Relaxed structures from a DFT study of As on Zn's site in ZnO (P63mc)

They can include metastable forms and reference structures, such as a clean host or a free molecule. Learned potentials proposed many of the starting structures, and made any amorphous part.

A periodic cell (AsO70Zn69, charge +1), relaxed in HSE06:
140
Lattice="0 11.2078 -5.2115 8.0885 -8.4059 -5.2115 -8.0885 -8.4059 -5.2115" pbc="T T T"
O 0 -9.311 -13.667
Zn 0 -7.449 -13.011
Zn -3.218 -1.877 -13.01
Zn 3.218 -1.877 -13.01
Zn -1.654 -4.694 -12.876
Zn 1.653 -4.694 -12.876
Zn 0 -1.823 -12.873
O -0.001 -3.735 -12.832
O 0 -13.304 -11.127
O -1.59 -10.318 -11.057
O 1.59 -10.318 -11.057
O -4.88 0.974 -11.062
O 4.88 0.974 -11.062
O -3.223 -7.505 -11.047
O 0 -7.487 -11.04
O 3.223 -7.505 -11.047
O -3.246 -1.852 -11.038
O 3.246 -1.852 -11.038
O -1.636 0.952 -11.035
O 1.636 0.952 -11.035
O -1.714 -4.728 -10.898
O 1.714 -4.728 -10.899
O 0 -1.755 -10.896
Zn 0 -3.736 -10.567
As -0.001 -14.951 -10.355
Zn -1.64 -12.14 -10.397
Zn 1.639 -12.14 -10.397
Zn 0 -9.345 -10.406
Zn -1.619 -6.581 -10.356
Zn 1.619 -6.581 -10.356
Zn -3.273 -3.712 -10.368
Zn 3.273 -3.712 -10.368
Zn -4.862 -0.912 -10.429
Zn -1.652 -0.906 -10.358
Zn 1.651 -0.906 -10.358
Zn 4.861 -0.912 -10.429
Zn -6.485 1.844 -10.413
Zn 6.485 1.845 -10.413
Zn -3.246 1.872 -10.407
Zn 0 1.85 -10.398
Zn 3.245 1.872 -10.407
O -6.474 -3.727 -8.455
O 0 -3.741 -8.498
O 6.474 -3.727 -8.456
O -4.871 -0.92 -8.45
O 4.871 -0.92 -8.45
O -6.478 1.904 -8.46
O 6.478 1.904 -8.46
O -1.633 4.671 -8.459
O 1.633 4.671 -8.459
O -1.588 -12.159 -8.447
O 1.588 -12.159 -8.446
O -3.226 -9.356 -8.44
O 0 -9.358 -8.434
O 3.226 -9.356 -8.44
O -1.618 -6.57 -8.385
O 1.618 -6.57 -8.385
O -4.849 -6.54 -8.449
O 4.848 -6.54 -8.45
O -3.26 -3.725 -8.396
O 3.26 -3.725 -8.396
O -1.643 -0.924 -8.388
O 1.643 -0.924 -8.388
O -3.253 1.875 -8.434
O 0 1.867 -8.417
O 3.253 1.875 -8.433
O -4.89 4.657 -8.448
O 4.89 4.657 -8.447
Zn -1.603 -4.663 -7.86
Zn 1.603 -4.663 -7.86
Zn 0 -1.89 -7.863
Zn -4.848 -10.289 -7.84
Zn -1.615 -10.284 -7.796
Zn 1.614 -10.284 -7.796
Zn 4.847 -10.289 -7.84
Zn -3.243 -7.491 -7.81
Zn 0 -7.496 -7.777
Zn 3.243 -7.491 -7.81
Zn -4.863 -4.673 -7.821
Zn 4.863 -4.674 -7.821
Zn -6.481 -1.856 -7.831
Zn -3.261 -1.858 -7.795
Zn 3.26 -1.858 -7.795
Zn 6.481 -1.856 -7.831
Zn -4.868 0.94 -7.809
Zn -1.632 0.945 -7.806
Zn 1.632 0.945 -7.806
Zn 4.868 0.94 -7.809
Zn -3.243 3.744 -7.817
Zn 3.243 3.744 -7.817
Zn 0 3.755 -7.849
Zn -1.623 6.539 -7.837
Zn 1.622 6.539 -7.837
O -6.667 -7.363 -5.925
O 6.667 -7.364 -5.926
O -1.626 -4.682 -5.858
O 1.626 -4.682 -5.858
O 0 -1.884 -5.859
O 0 3.762 -5.861
O -1.616 6.561 -5.853
O 1.616 6.561 -5.853
O 0 9.367 -5.862
O -3.289 -7.471 -5.828
O 0 -7.487 -5.802
O 3.289 -7.471 -5.828
O -4.887 -4.688 -5.837
O 4.886 -4.689 -5.837
O -3.258 -1.886 -5.818
O 3.258 -1.886 -5.818
O -1.638 0.929 -5.825
O 1.639 0.93 -5.825
O -3.224 3.743 -5.841
O 3.224 3.743 -5.841
Zn -1.619 -0.958 -5.252
Zn 1.619 -0.958 -5.252
Zn 0 1.878 -5.315
Zn -4.848 -6.52 -5.187
Zn -1.629 -6.542 -5.23
Zn 1.629 -6.542 -5.23
Zn 4.848 -6.52 -5.187
Zn -3.233 -3.756 -5.225
Zn 0 -3.755 -5.242
Zn 3.233 -3.756 -5.225
Zn -4.872 -0.957 -5.206
Zn 4.872 -0.957 -5.206
Zn -3.265 1.874 -5.233
Zn 3.265 1.874 -5.232
Zn -1.619 4.691 -5.239
Zn 1.619 4.691 -5.239
Zn 0 7.482 -5.225
O 0 -3.745 -3.252
O -1.62 -0.949 -3.25
O 1.62 -0.949 -3.25
O 0 1.869 -3.326
O -3.258 -3.753 -3.24
O 3.258 -3.753 -3.239
Zn -1.609 0.929 -2.773
Zn 1.608 0.929 -2.771
Zn 0 3.726 -2.754
Zn 0 -1.884 -2.64

A periodic cell (AsO70Zn69, charge +3), relaxed in HSE06:
140
Lattice="0 11.2078 -5.2115 8.0885 -8.4059 -5.2115 -8.0885 -8.4059 -5.2115" pbc="T T T"
O 0.011 -9.338 -13.676
O 0 -3.746 -13.671
Zn -0.112 -7.54 -12.992
Zn -1.63 -4.661 -13.003
Zn 1.618 -4.537 -12.984
Zn -3.215 -1.877 -13.049
Zn 0 -1.848 -13.011
Zn 3.236 -1.848 -13.011
O 0.022 -13.091 -11.071
O -1.597 -10.267 -11.054
O 1.618 -10.273 -11.053
O 0.02 -7.463 -11.077
O 3.215 -7.463 -11.077
O 1.618 -4.686 -11.07
O -3.233 -1.845 -11.063
O -1.637 0.917 -11.058
O 4.872 0.917 -11.058
O -3.216 -7.466 -11.044
O -1.603 -4.666 -11.046
O 0.005 -1.88 -11.044
O 3.23 -1.879 -11.045
O 1.618 0.912 -11.048
O -5.073 1.061 -10.975
Zn -0.119 -14.875 -10.391
Zn -1.608 -12.131 -10.437
Zn 1.618 -12.13 -10.413
Zn 0.012 -9.337 -10.408
Zn -1.604 -6.528 -10.413
Zn 1.618 -6.535 -10.392
Zn -3.22 -3.737 -10.431
Zn 0.005 -3.736 -10.395
Zn 3.23 -3.736 -10.395
Zn -4.853 -1.072 -10.398
Zn -1.599 -0.947 -10.407
Zn 1.618 -0.945 -10.394
Zn 4.834 -0.947 -10.407
As -6.471 1.868 -10.431
Zn -3.114 1.934 -10.39
Zn 0.014 1.851 -10.425
Zn 3.221 1.851 -10.425
Zn 6.349 1.934 -10.391
O -6.471 1.868 -8.721
O -1.607 -12.148 -8.46
O -6.471 -3.728 -8.471
O -3.236 -3.733 -8.455
O 6.471 -3.733 -8.456
O -4.864 -0.932 -8.464
O -3.244 1.874 -8.457
O 6.479 1.874 -8.457
O -4.853 4.66 -8.459
O -1.629 4.665 -8.456
O 4.864 4.665 -8.456
O 1.618 -12.154 -8.446
O -3.228 -9.341 -8.428
O 0.005 -9.34 -8.443
O 3.23 -9.34 -8.443
O -4.848 -6.538 -8.435
O -1.604 -6.536 -8.445
O 1.618 -6.536 -8.438
O 4.84 -6.536 -8.446
O 0.005 -3.734 -8.429
O 3.231 -3.734 -8.429
O -1.624 -0.932 -8.434
O 1.618 -0.933 -8.413
O 4.859 -0.932 -8.435
O -0.005 1.863 -8.447
O 3.24 1.863 -8.447
O 1.618 4.657 -8.448
Zn 1.618 6.513 -7.854
Zn -1.596 -10.286 -7.831
Zn 1.618 -10.281 -7.813
Zn 4.832 -10.286 -7.831
Zn -3.212 -7.461 -7.844
Zn 0.007 -7.476 -7.809
Zn 3.228 -7.476 -7.809
Zn -4.854 -4.653 -7.843
Zn -1.616 -4.667 -7.822
Zn 1.618 -4.672 -7.799
Zn 4.851 -4.667 -7.822
Zn -6.471 -1.888 -7.798
Zn -3.222 -1.884 -7.812
Zn -0.003 -1.87 -7.803
Zn 3.238 -1.87 -7.803
Zn 6.457 -1.884 -7.812
Zn -4.741 0.866 -7.78
Zn -1.597 0.928 -7.806
Zn 1.618 0.942 -7.813
Zn 4.832 0.928 -7.806
Zn -3.223 3.745 -7.791
Zn -0.004 3.732 -7.832
Zn 3.239 3.732 -7.832
Zn -1.638 6.529 -7.838
O -3.24 -7.476 -5.857
O 6.475 -7.476 -5.857
O -4.876 -4.685 -5.859
O 1.618 6.542 -5.864
O -1.62 6.561 -5.852
O -6.47 -7.727 -5.766
O -0.004 -7.491 -5.835
O 3.24 -7.491 -5.835
O -1.635 -4.67 -5.841
O 1.618 -4.682 -5.818
O 4.87 -4.67 -5.841
O -3.256 -1.861 -5.842
O -0.014 -1.871 -5.808
O 3.25 -1.87 -5.808
O -1.638 0.94 -5.832
O 1.618 0.952 -5.816
O -3.25 3.74 -5.835
O -0.015 3.746 -5.848
O 3.25 3.746 -5.848
O 0.221 9.467 -5.764
Zn 1.618 -0.931 -5.281
Zn 1.618 -6.56 -5.216
Zn -4.735 -6.47 -5.18
Zn -1.59 -6.527 -5.221
Zn 4.825 -6.527 -5.221
Zn -0.007 -3.757 -5.23
Zn 3.242 -3.756 -5.23
Zn -3.245 -3.726 -5.225
Zn -4.866 -0.931 -5.197
Zn -1.644 -0.928 -5.224
Zn 4.879 -0.928 -5.224
Zn -3.25 1.878 -5.201
Zn -0.021 1.882 -5.233
Zn 3.257 1.882 -5.233
Zn 1.618 4.637 -5.238
Zn -1.633 4.669 -5.22
Zn 0 7.334 -5.187
O -3.246 -3.742 -3.249
O -0.004 -3.741 -3.218
O 3.24 -3.741 -3.218
O -1.625 -0.935 -3.217
O 1.618 -0.935 -3.234
O -0.005 1.868 -3.224
Zn -0.013 -1.875 -2.788
Zn 3.248 -1.875 -2.789
Zn 1.618 0.947 -2.789
Zn -1.641 0.944 -2.633
Zn 0.001 3.753 -2.632

A periodic cell (AsO70Zn69, charge +2, net moment 1 μB), relaxed in HSE06:
140
Lattice="0 11.2078 -5.2115 8.0885 -8.4059 -5.2115 -8.0885 -8.4059 -5.2115" pbc="T T T"
O 0.009 -9.339 -13.673
O 0 -3.745 -13.668
Zn -0.099 -7.533 -12.994
Zn -1.628 -4.664 -13.005
Zn 1.618 -4.555 -12.988
Zn -3.217 -1.878 -13.047
Zn 0 -1.852 -13.013
Zn 3.236 -1.852 -13.014
O 0.019 -13.09 -11.069
O -1.6 -10.269 -11.054
O 1.617 -10.275 -11.051
O 0.017 -7.465 -11.072
O 3.218 -7.465 -11.072
O 1.618 -4.684 -11.066
O -3.235 -1.848 -11.063
O -1.635 0.919 -11.057
O 4.871 0.92 -11.059
O -3.219 -7.468 -11.046
O -1.607 -4.667 -11.046
O 0.004 -1.878 -11.044
O 3.232 -1.877 -11.045
O 1.618 0.915 -11.049
O -5.059 1.051 -10.986
Zn -0.104 -14.884 -10.395
Zn -1.61 -12.134 -10.435
Zn 1.617 -12.134 -10.413
Zn 0.009 -9.339 -10.41
Zn -1.607 -6.53 -10.414
Zn 1.617 -6.536 -10.397
Zn -3.224 -3.737 -10.431
Zn 0.003 -3.736 -10.399
Zn 3.232 -3.735 -10.4
Zn -4.854 -1.057 -10.401
Zn -1.603 -0.946 -10.41
Zn 1.618 -0.943 -10.4
Zn 4.838 -0.945 -10.41
As -6.471 1.867 -10.433
Zn -3.13 1.926 -10.395
Zn 0.012 1.853 -10.427
Zn 3.224 1.853 -10.427
Zn 6.364 1.926 -10.394
O -6.471 1.867 -8.705
O -1.609 -12.149 -8.458
O -6.471 -3.729 -8.469
O -3.235 -3.734 -8.454
O 6.471 -3.735 -8.456
O -4.862 -0.934 -8.461
O -3.242 1.871 -8.455
O 6.478 1.871 -8.456
O -4.853 4.661 -8.457
O -1.627 4.664 -8.456
O 1.618 4.657 -8.45
O 4.863 4.664 -8.456
O 1.618 -12.153 -8.445
O -3.229 -9.342 -8.432
O 0.005 -9.341 -8.442
O 3.232 -9.341 -8.443
O -4.849 -6.538 -8.439
O -1.605 -6.537 -8.446
O 1.619 -6.538 -8.439
O 4.842 -6.537 -8.447
O 0.005 -3.736 -8.431
O 3.232 -3.736 -8.432
O -1.622 -0.934 -8.436
O 1.618 -0.935 -8.419
O 4.858 -0.934 -8.438
O -0.004 1.863 -8.449
O 3.24 1.863 -8.449
Zn -4.841 -10.282 -7.979
Zn 1.618 6.514 -7.851
Zn -1.6 -10.286 -7.83
Zn 1.618 -10.281 -7.814
Zn 4.836 -10.286 -7.831
Zn -3.216 -7.464 -7.842
Zn 0.006 -7.477 -7.811
Zn 3.23 -7.477 -7.812
Zn -4.854 -4.656 -7.84
Zn -1.616 -4.669 -7.823
Zn 1.618 -4.673 -7.804
Zn 4.852 -4.669 -7.823
Zn -6.471 -1.887 -7.799
Zn -3.224 -1.883 -7.813
Zn -0.002 -1.871 -7.808
Zn 3.239 -1.871 -7.808
Zn 6.459 -1.883 -7.813
Zn -4.754 0.872 -7.782
Zn -1.599 0.927 -7.81
Zn 1.618 0.94 -7.817
Zn 4.835 0.927 -7.808
Zn -3.224 3.742 -7.795
Zn -0.003 3.732 -7.832
Zn 3.24 3.731 -7.831
Zn -1.635 6.528 -7.837
O -3.239 -7.476 -5.855
O 6.474 -7.476 -5.857
O -4.873 -4.684 -5.856
O 1.617 6.539 -5.863
O -1.619 6.558 -5.853
O -6.471 -7.709 -5.776
O -0.003 -7.489 -5.837
O 3.239 -7.489 -5.838
O -1.632 -4.67 -5.842
O 1.618 -4.681 -5.824
O 4.867 -4.671 -5.843
O -3.254 -1.862 -5.842
O -0.013 -1.871 -5.815
O 3.248 -1.871 -5.816
O -1.635 0.939 -5.835
O 1.617 0.95 -5.823
O -3.247 3.74 -5.836
O -0.013 3.744 -5.85
O 3.247 3.744 -5.849
O 0.205 9.457 -5.775
Zn 1.619 -0.931 -5.276
Zn 1.618 -6.557 -5.218
Zn -4.751 -6.479 -5.184
Zn -1.593 -6.529 -5.221
Zn 4.828 -6.529 -5.22
Zn -0.005 -3.754 -5.23
Zn 3.241 -3.754 -5.229
Zn -3.244 -3.728 -5.225
Zn -4.864 -0.933 -5.199
Zn -1.64 -0.929 -5.225
Zn 4.875 -0.929 -5.223
Zn -3.247 1.877 -5.204
Zn -0.018 1.88 -5.233
Zn 3.254 1.88 -5.232
Zn 1.617 4.64 -5.235
Zn -1.63 4.67 -5.22
Zn 0 7.351 -5.19
O -3.244 -3.743 -3.248
O -0.004 -3.742 -3.224
O 3.239 -3.742 -3.223
O -1.624 -0.936 -3.222
O 1.618 -0.935 -3.241
O -0.004 1.868 -3.229
Zn -0.011 -1.876 -2.771
Zn 1.618 0.946 -2.77
Zn -1.637 0.942 -2.631
Zn 0.001 3.75 -2.629

A periodic cell (AsO70Zn69, charge +3), relaxed in HSE06:
140
Lattice="0 11.2078 -5.2115 8.0885 -8.4059 -5.2115 -8.0885 -8.4059 -5.2115" pbc="T T T"
O 0.011 -9.338 -13.676
O 0 -3.746 -13.671
Zn -0.112 -7.54 -12.992
Zn -1.63 -4.661 -13.003
Zn 1.618 -4.537 -12.985
Zn -3.215 -1.877 -13.049
Zn 0 -1.848 -13.011
Zn 3.236 -1.848 -13.012
O 0.023 -13.091 -11.071
O -1.596 -10.267 -11.054
O 1.618 -10.273 -11.053
O 0.02 -7.463 -11.078
O 3.215 -7.463 -11.077
O 1.618 -4.686 -11.07
O -3.233 -1.845 -11.064
O -1.637 0.917 -11.058
O 4.873 0.918 -11.058
O -3.215 -7.466 -11.044
O -1.603 -4.666 -11.047
O 0.006 -1.879 -11.045
O 3.23 -1.879 -11.045
O 1.618 0.912 -11.049
O -5.073 1.061 -10.975
Zn -0.118 -14.876 -10.392
Zn -1.608 -12.131 -10.437
Zn 1.618 -12.13 -10.413
Zn 0.013 -9.336 -10.408
Zn -1.603 -6.528 -10.413
Zn 1.618 -6.534 -10.393
Zn -3.22 -3.737 -10.431
Zn 0.005 -3.736 -10.395
Zn 3.231 -3.735 -10.395
Zn -4.852 -1.072 -10.398
Zn -1.598 -0.947 -10.407
Zn 1.618 -0.944 -10.395
Zn 4.834 -0.947 -10.408
As -6.47 1.868 -10.431
Zn -3.114 1.934 -10.391
Zn 0.014 1.851 -10.425
Zn 3.222 1.851 -10.426
Zn 6.35 1.934 -10.391
O -6.47 1.868 -8.721
O -1.607 -12.148 -8.46
O -6.471 -3.728 -8.471
O -3.236 -3.733 -8.456
O 6.471 -3.733 -8.456
O -4.864 -0.932 -8.464
O -3.244 1.874 -8.457
O 6.48 1.874 -8.457
O -4.853 4.661 -8.46
O -1.628 4.665 -8.456
O 4.864 4.665 -8.456
O 1.618 -12.153 -8.446
O -3.227 -9.341 -8.429
O 0.005 -9.34 -8.443
O 3.23 -9.34 -8.443
O -4.848 -6.537 -8.435
O -1.604 -6.536 -8.446
O 1.618 -6.536 -8.438
O 4.84 -6.536 -8.446
O 0.005 -3.734 -8.429
O 3.231 -3.734 -8.429
O -1.624 -0.932 -8.435
O 1.618 -0.933 -8.413
O 4.86 -0.932 -8.435
O -0.005 1.863 -8.447
O 3.241 1.863 -8.447
O 1.618 4.657 -8.448
Zn 1.618 6.513 -7.854
Zn -1.596 -10.286 -7.831
Zn 1.618 -10.281 -7.813
Zn 4.832 -10.286 -7.831
Zn -3.212 -7.461 -7.844
Zn 0.008 -7.476 -7.809
Zn 3.228 -7.476 -7.809
Zn -4.854 -4.653 -7.843
Zn -1.615 -4.667 -7.822
Zn 1.618 -4.672 -7.799
Zn 4.851 -4.667 -7.822
Zn -6.471 -1.888 -7.798
Zn -3.222 -1.884 -7.812
Zn -0.003 -1.87 -7.804
Zn 3.239 -1.87 -7.804
Zn 6.458 -1.884 -7.812
Zn -4.742 0.867 -7.781
Zn -1.597 0.928 -7.806
Zn 1.618 0.943 -7.814
Zn 4.832 0.928 -7.806
Zn -3.223 3.745 -7.792
Zn -0.004 3.733 -7.832
Zn 3.24 3.732 -7.832
Zn -1.638 6.529 -7.838
O -3.24 -7.476 -5.857
O 6.476 -7.476 -5.857
O -4.876 -4.685 -5.859
O 1.618 6.542 -5.864
O -1.62 6.561 -5.853
O -6.471 -7.727 -5.765
O -0.004 -7.491 -5.835
O 3.24 -7.491 -5.835
O -1.635 -4.67 -5.841
O 1.618 -4.682 -5.819
O 4.87 -4.67 -5.841
O -3.256 -1.861 -5.843
O -0.014 -1.87 -5.808
O 3.25 -1.87 -5.808
O -1.637 0.94 -5.833
O 1.618 0.952 -5.816
O -3.25 3.74 -5.835
O -0.015 3.746 -5.849
O 3.25 3.746 -5.849
O 0.221 9.467 -5.764
Zn 1.618 -0.93 -5.282
Zn 1.618 -6.56 -5.216
Zn -4.735 -6.47 -5.181
Zn -1.59 -6.527 -5.221
Zn 4.825 -6.527 -5.221
Zn -0.007 -3.756 -5.23
Zn 3.242 -3.756 -5.23
Zn -3.245 -3.725 -5.225
Zn -4.865 -0.931 -5.197
Zn -1.644 -0.927 -5.225
Zn 4.879 -0.927 -5.224
Zn -3.249 1.878 -5.202
Zn -0.021 1.883 -5.233
Zn 3.257 1.882 -5.233
Zn 1.618 4.637 -5.238
Zn -1.633 4.669 -5.22
Zn 0 7.335 -5.187
O -3.246 -3.742 -3.249
O -0.004 -3.741 -3.219
O 3.24 -3.741 -3.219
O -1.625 -0.935 -3.217
O 1.618 -0.935 -3.234
O -0.005 1.868 -3.224
Zn -0.013 -1.875 -2.79
Zn 3.248 -1.875 -2.79
Zn 1.618 0.947 -2.791
Zn -1.64 0.945 -2.633
Zn 0.001 3.753 -2.632

A periodic cell (AsO70Zn69, charge +2, net moment 1 μB), relaxed in HSE06:
140
Lattice="0 11.2078 -5.2115 8.0885 -8.4059 -5.2115 -8.0885 -8.4059 -5.2115" pbc="T T T"
O 0 -3.738 -13.949
O 0 -9.34 -13.661
Zn 0 -7.492 -13.003
Zn -1.691 -4.715 -13.021
Zn 1.692 -4.716 -13.021
Zn -3.249 -1.862 -12.999
Zn 3.248 -1.861 -13
Zn 0 -1.781 -13.016
O -1.609 -10.272 -11.052
O 1.608 -10.273 -11.052
O -1.597 -4.661 -11.086
O 1.598 -4.661 -11.085
O 0 -1.888 -11.08
O -0.005 -13.151 -10.972
O -3.225 -7.463 -11.04
O 0 -7.47 -11.041
O 3.226 -7.463 -11.039
O -3.223 -1.871 -11.036
O 3.224 -1.869 -11.037
O -4.842 0.936 -11.047
O -1.611 0.923 -11.035
O 1.612 0.924 -11.036
O 4.845 0.939 -11.047
As 0.004 -14.943 -10.518
Zn -1.706 -12.082 -10.39
Zn 1.702 -12.084 -10.392
Zn 0 -9.33 -10.405
Zn -1.61 -6.531 -10.413
Zn 1.61 -6.531 -10.413
Zn -3.22 -3.736 -10.413
Zn 0 -3.735 -10.398
Zn 3.221 -3.734 -10.414
Zn -4.839 -0.944 -10.415
Zn -1.609 -0.939 -10.402
Zn 1.61 -0.938 -10.402
Zn 4.84 -0.942 -10.416
Zn -6.46 1.759 -10.392
Zn 6.463 1.763 -10.393
Zn -3.218 1.856 -10.401
Zn 0.001 1.862 -10.394
Zn 3.22 1.857 -10.401
O -1.624 -12.147 -8.44
O 1.623 -12.147 -8.441
O -3.23 -9.344 -8.443
O 0 -9.348 -8.435
O 3.23 -9.344 -8.443
O -4.847 -6.54 -8.418
O -1.612 -6.535 -8.442
O 1.614 -6.535 -8.442
O 4.849 -6.539 -8.418
O -6.467 -3.737 -8.422
O -3.222 -3.737 -8.44
O 0 -3.734 -8.438
O 3.222 -3.736 -8.442
O 6.466 -3.737 -8.423
O -4.85 -0.934 -8.438
O -1.611 -0.934 -8.43
O 1.611 -0.934 -8.43
O 4.85 -0.933 -8.44
O -6.477 1.861 -8.441
O -3.236 1.868 -8.426
O 0 1.868 -8.414
O 3.237 1.868 -8.426
O 6.478 1.862 -8.442
O -4.852 4.675 -8.439
O -1.618 4.665 -8.433
O 1.619 4.665 -8.433
O 4.853 4.675 -8.439
Zn -4.838 -10.283 -7.819
Zn -1.618 -10.259 -7.794
Zn 1.618 -10.26 -7.794
Zn 4.838 -10.282 -7.819
Zn -3.215 -7.479 -7.817
Zn 0.001 -7.475 -7.809
Zn 3.217 -7.479 -7.818
Zn -4.833 -4.662 -7.824
Zn -1.61 -4.673 -7.802
Zn 1.611 -4.673 -7.802
Zn 4.833 -4.661 -7.825
Zn -6.468 -1.856 -7.822
Zn -3.229 -1.869 -7.812
Zn 0 -1.871 -7.794
Zn 3.229 -1.868 -7.813
Zn 6.468 -1.856 -7.822
Zn -4.839 0.921 -7.8
Zn -1.616 0.93 -7.796
Zn 1.617 0.93 -7.796
Zn 4.84 0.922 -7.801
Zn -3.218 3.729 -7.796
Zn 0 3.737 -7.797
Zn 3.218 3.729 -7.795
Zn -1.619 6.533 -7.813
Zn 1.619 6.533 -7.813
O -3.234 -7.486 -5.834
O 0.001 -7.487 -5.832
O 3.237 -7.485 -5.834
O -6.536 -7.441 -5.76
O 6.547 -7.429 -5.755
O -4.853 -4.673 -5.838
O -1.618 -4.683 -5.827
O 1.618 -4.683 -5.827
O 4.851 -4.671 -5.839
O -3.242 -1.868 -5.83
O 0 -1.877 -5.814
O 3.242 -1.867 -5.831
O -1.623 0.932 -5.805
O 1.624 0.932 -5.805
O -3.248 3.738 -5.821
O 0 3.743 -5.806
O 3.248 3.738 -5.82
O -1.628 6.54 -5.832
O 1.628 6.54 -5.831
O 0 9.336 -5.84
Zn -4.757 -6.498 -5.179
Zn -1.602 -6.549 -5.2
Zn 1.604 -6.549 -5.2
Zn 4.757 -6.495 -5.178
Zn 0 -3.75 -5.202
Zn -3.214 -3.729 -5.207
Zn 3.212 -3.727 -5.207
Zn -4.853 -0.923 -5.209
Zn -1.62 -0.947 -5.208
Zn 1.62 -0.946 -5.209
Zn 4.853 -0.922 -5.209
Zn -3.247 1.871 -5.205
Zn 0.001 1.868 -5.226
Zn 3.247 1.871 -5.204
Zn -1.631 4.676 -5.21
Zn 1.631 4.675 -5.209
Zn 0 7.444 -5.217
O -3.239 -3.74 -3.23
O 0 -3.746 -3.223
O 3.239 -3.741 -3.23
O -1.62 -0.938 -3.208
O 1.621 -0.939 -3.209
O 0.002 1.867 -3.197
Zn -1.635 0.923 -2.694
Zn 1.638 0.921 -2.691
Zn 0 3.756 -2.693
Zn 0.001 -1.888 -2.616
